Calculated properties

r²SCAN + Boltzmann transport with a constant relaxation time gives Nb$_5$Te$_4$ (I4/m, no. 87) (r2SCAN structure) (remark: this method missed its lab check on Hall coefficients for a constant mean free path; the mean Hall coefficient's sign depends on the scattering that is assumed) a low-field Hall coefficient R$_0$ for H ∥ a at T = 295 K of -2.00 ×10⁻¹⁰ m³/C, an initial slope dρ_H/dB of the ordinary Hall resistivity at 295 K for B ∥ c (negative if electron-like) of -4.83 ×10⁻¹⁰ m³/C and a direction-averaged ordinary low-field Hall coefficient R$_H$ at 295 K (negative for electrons) of -2.95 ×10⁻¹⁰ m³/C.
HSE06 hybrid DFT predicts that a Mg interstitial defect in Al$_3$YN$_4$ (Cm, no. 8) (an ordered alloy, with the pure elements as reservoirs) (remark: a lower state may be missing; not checked against measurements) has a ΔH$_f$ (E$_F$ = E$_{VBM}$ + E$_g$/2) of 0.38 eV, a stable charge state q at midgap E$_F$ of 2 e, a defect formation energy at the valence band maximum (q = +2) of -3.36 eV and a defect formation energy at the valence band maximum (q = 0) of 2.77 eV.
r2SCAN meta-GGA gives the Σ55 (756)[11-2] symmetric tilt grain boundary in bcc W (remark: not checked against measurements) a W$_{sep}$ referenced to bulk-cut surfaces after relaxation of 5.11 J/m2 and a work of cohesion of the perfect crystal across the grain-boundary planes of 7.85 J/m2.
ωB97X-D3(BJ) gives gaseous SnMe3(NH2) (name: amidotrimethyltin) a zero-point vibrational energy (ZPVE) of 3.630 eV.
RPBE//rev-vdW-DF2 gives splitting of chemisorbed MoOI into adsorbed MoO and an iodine adatom on Si-terminated Mo$_3$Si(110) (remark: this method puts whole depositions too far uphill) a ΔE$_{rxn}$ (species adsorbed separately) of 0.41 eV.
DFT (PBEsol) predicts that Ti on Hf's site in a stack of amorphous HfO$_2$ between Ti$_3$AlC(001) electrodes (2.2 Å from the electrode's outer plane at interface 1, at a site bonded to 1 Al + 5 O, 7.2×10¹³ per cm²) (remark: one site in one model; includes a wider rearrangement of the stack; the oxide holds a little charge at the Fermi level; only its sign was checked against measurements) has a Δφ$_{bn}$ (positive if EWF rises) of 0.15 eV.
PBEsol + Boltzmann transport with a constant mean free path predicts that Cu$_6$BaAs$_2$ (P4/mmm, no. 123) (r2SCAN structure) (remark: not checked against measurements) has an orbital contribution to the transverse MR ratio (3-axis avg., B·λ = 100 T·nm) of 1.5 %, an orbital contribution to the transverse MR ratio (3-axis avg., B·λ = 1000 T·nm) of 36 %, an orbital Δρ/ρ (B ∥ I, three-axis average, Bℓ = 100 T nm) of 0.61 % and an orbital Δρ/ρ (B ∥ I, three-axis average, Bℓ = 1000 T nm) of 9.4 %.
r²SCAN+rVV10 gives the reaction O-H* + Ru(tmm)(CO)3 → O-Ru(CO)3(tmm·H)* (Ru(tmm)(CO)3 = tricarbonyl(trimethylenemethane)ruthenium) at a full inhibitor layer of acetylacetone (enol) (bound by Hacac + OH* → C5H7O2* + H2O; 3.3 per nm²), less one molecule per cell, on a-HfO$_2$ (6.7 OH/nm²) (1.19 nm² cell) (remark: an unconfirmed saddle; one patch of a glass that a learned potential made) a Bader charge of the reacting O atom at the transition state of -1.32 e, a Bader charge of the reacting H atom at the transition state of 0.58 e, a Bader charge of the reacting Ru atom at the transition state of 0.94 e and a Bader charge of the reacting C atom at the transition state of -0.12 e.
r2SCAN meta-GGA gives Cu on Ta's site in amorphous Ru50Ta50 (mean over sites) (remark: a learned potential made the glass) a Bader charge on the Cu atom of -0.22 e, a Bader atomic volume of Cu of 13.2 Å³, a magnetic moment of Cu of 0.0 Bohr magnetons and a distance from Cu to its nearest neighbor of 2.60 Å.
r2SCAN meta-GGA predicts that gallium-doped Hf$_{0.5}$Zr$_{0.5}$O$_2$, monoclinic P21/c polymorph, 6.25% cation-site substitution, 1.56% of O sites vacant as compensation (stress-free, one quasi-random Hf15Zr15Ga2O63 cell) (remark: not checked against measurements) has a shortest lattice parameter of the pseudocubic cell of 5.135 Å, a middle pseudocubic lattice parameter of 5.170 Å and a maximum pseudocubic lattice parameter of 5.320 Å.
r2SCAN meta-GGA predicts that an O atom (bonded to 1 In and 2 Ga; to 2 In and 2 Ga without the defect; 2.28 Å from the defect) at interstitial H (charge -1; as H on metal; nearest metals Ga at 1.6 Å, In at 2.5 Å, In at 2.5 Å, Zn at 2.6 Å and Ga at 2.6 Å) in amorphous InGaZnO4 of low density (5.53 g/cm³) (remark: not checked against measurements; a learned potential made the glass; usually not the lowest form at this charge; without the cell's charged background, about 0.2 eV higher per unit of positive charge; with the core hole its sign may differ) has an initial-state contribution to the O 1s binding energy shift from the average over O atoms in the defect-free film of -0.34 eV and an initial-state contribution to the O 1s binding energy shift, referenced to the same atom with no defect present of -0.40 eV.
transition-state theory on RPBE//r²SCAN+rVV10 gives the reaction SiH2I2(g) → SiH2I* + I* (dissociative adsorption) at the two atoms of one dimer (bare Si and bare Si) on otherwise Cl-covered Si(001)-2×1 (2.36 nm² cell) (remark: r2SCAN+rVV10 missed its lab check on barriers) a log₁₀ of the rate of crossing the barrier from the gas, per free site, in s⁻¹, at p = 1 Torr and T = 800 °C of 0.1 and a log₁₀ of the rate of crossing the barrier from the gas, per free site, in s⁻¹, at p = 1 Torr and T = 1000 °C of 0.2.
HSE06 hybrid DFT predicts that a F–As defect pair (F$_{\mathrm{O}}$–As$_{\mathrm{Si}}$) in alpha-quartz SiO$_2$ (charge -1, spin 1/2, about C1 symmetry, nucleus: O with 2 Si at 1.61 Å, 3.53 Å from the atom with the most spin) (remark: this charge is never the stable one) has an a$_{iso}$(¹⁷O) of -4.86 MHz, an A$_{dip}$(¹⁷O) (A∥ = A$_{iso}$ + 2A_dip) of -1.18 MHz, an oxygen-17 quadrupole coupling constant (QCC) of -5.58 MHz, an asymmetry parameter of the electric-field-gradient (EFG) tensor of 0.20, a ∫(ρ↑ − ρ↓) dV over the atom's Voronoi cell of 0.016 electrons and an integrated s spin density inside the atomic PAW sphere of 0.001 electrons.
optB88-vdW//rev-vdW-DF2 predicts that the reaction Co(CH3CH(CH3)NCHCHNC(CH3)CH3)* → Co* + CH3CH(CH3)NCHCHNC(CH3)CH3* on Al/Co-terminated CoAl(110) (remark: the same calculation in rev-vdW-DF2 missed its lab check; the saddle has no imaginary mode on a rigid slab; the program warned about an electronic state) has an activation energy from the adsorbed reactant of 1.02 eV.
scalar-relativistic r²SCAN predicts that a free pair of neutral sulfur and potassium atoms (lowest electronic state found, head-on collision, by centre-of-mass energy) (remark: not checked against measurements) has a distance of closest approach r$_0$ at E = 1000 eV of 0.4449 Å and a distance of closest approach r$_0$ at E = 3000 eV of 0.285 Å.
r²SCAN+rVV10 predicts that Pb-doped orthorhombic Pbcn HfO$_2$ with 9.38% of cation sites doped and charge-compensating O vacancies on 4.69% of O sites (stress-free, one quasi-random Hf29Pb3O61 cell) has a mean Bader net atomic charge on lead of 1.36 e, a mean Bader net atomic charge on hafnium of 2.72 e and a mean Bader net atomic charge on oxygen of -1.36 e.
B2GP-PLYP-D3(BJ)//ωB97X-D3(BJ) predicts that the gas-phase dissociative ionization e⁻ + TaCl3(NH2) → TaCl2(NH2) + Cl⁺ + 2 e⁻ (remark: not checked against measurements; a ground state's spin is unsure) has a minimum energy thermochemically required for the reaction at 0 K of 17.38 eV.
PBEsol ΔSCF on r²SCAN+rVV10 geometries predicts that an O atom (bonded to H and C, and to Rh of the surface) of intact adsorbed EtOH on clean Rh(111) (coverage 1.01 per nm²) has an O 1s core-level binding energy relative to E$_F$ (calibrated against one experimental peak) of 532.69 eV.
PBEsol on HSE06 geometries predicts that an O vacancy (charge -2; 3.1 Å into the amorphous SiO2 from the interface; nearest its centre are Si at 1.6 Å, Si at 1.8 Å and O at 2.2 Å) in a stack of amorphous SiO$_2$ with an amorphous HfO$_2$ overlayer (remark: atoms' shifts narrowly missed their lab check; one small model of the interface) has an O 1s ΔBE due to the defect (initial state, single atom, r = 2.9 Å from the defect centre) of -0.87 eV, a Si 2p ΔBE due to the defect (initial state, single atom, r = 2.9 Å from the defect centre) of -1.12 eV, an initial-state O 1s core-level shift (CLS) in binding energy due to the defect for a single atom at 3.2 Å from its centre (lower in value of 2 inequivalent sites there) of -1.58 eV, a defect-induced initial-state O 1s binding-energy shift for one atom 3.2 Å from the defect center (higher-valued of 2 site types at that distance) of -0.77 eV, a Si 2p ΔBE due to the defect (initial state, single atom, r = 3.3 Å from the defect centre) of -0.78 eV and an O 1s ΔBE due to the defect (initial state, single atom, r = 3.4 Å from the defect centre) of -2.12 eV.
r²SCAN+rVV10//rev-vdW-DF2 gives CH2N adsorbed on Mo(110) (remark: the same calculation in rev-vdW-DF2 missed its lab check) an E$_{form}$ (ref. CH$_4$(g), NH$_3$(g), H$_2$(g)) of -0.02 eV.
DD-RSH-CAM gives a Nb-for-Hf substitution in CdI2-type HfS$_2$ a nearest-neighbour Nb–S distance, charge state +1 of 2.45 Å, a displacement of Nb from the lattice site in charge state +1 of 0.02 Å, a nearest-neighbour Nb–S distance, charge state 0 of 2.46 Å, a displacement of Nb from the lattice site in charge state 0 of 0.01 Å, a nearest-neighbour Nb–S distance, charge state -1 of 2.52 Å and a displacement of Nb from the lattice site in charge state -1 of 0.00 Å.
r²SCAN molecular dynamics gives the recoil ejection of Al from the surface of bare α-Al2O3(0001) (kick along the outward normal to the Al atom, which has 6 Al-O bonds to the surface and lies 1.01 Å below the highest atom, 1.37 nm² cell at 0 K, one trajectory after a recoil of 25.2 eV) a restoring force on Al at 34.21 fs of 2.64 eV/Å, a restoring force on Al at 40.36 fs of 2.77 eV/Å, a restoring force on Al at 48.51 fs of 2.53 eV/Å, a restoring force on Al at 56.12 fs of 2.12 eV/Å, a restoring force on Al at 66.42 fs of 1.64 eV/Å and a restoring force on Al at 78.17 fs of 1.06 eV/Å.
HSE06 on r²SCAN geometries gives a Ga atom (neighbours O at 1.87, 1.87, 1.93, 1.96 and 2.09 Å; nearest metal Ga at 2.96 Å; 4.58 Å from the defect) at an O vacancy holding one H (charge 0; as H on metal; the missing O was bonded to 3 Ga; nearest metals Ga at 1.8 Å, Ga at 2.0 Å, Ga at 2.2 Å, Ga at 3.2 Å and Ga at 3.3 Å) in amorphous Ga2O3 (remark: not checked against measurements; a learned potential made the glass; this method's Ga and In couplings were 30 to 70% too small in two measured radicals; the isotropic part lacks core polarization; this form is never the stable one in HSE06) a ⁶⁹Ga isotropic hyperfine coupling constant of 31.5 MHz, a smallest-magnitude principal value of the ⁶⁹Ga hyperfine tensor of 30.6 MHz, a gallium-69 principal hyperfine parameter A of intermediate magnitude of 31.5 MHz and a principal ⁶⁹Ga hyperfine coupling constant of largest magnitude of 32.6 MHz.
r2SCAN meta-GGA predicts that a F interstitial defect in rutile GeO$_2$ (in the lowest form on its migration path) (remark: a rival form or path lies close; not checked against measurements) has a trace of the relaxation volume tensor for q = +1, E$_F$ at the VBM of 11.8 Å³ and a relaxation volume ΔV$_{rel}$ of the +1 charge state, Fermi energy at the conduction band edge of 20.0 Å³.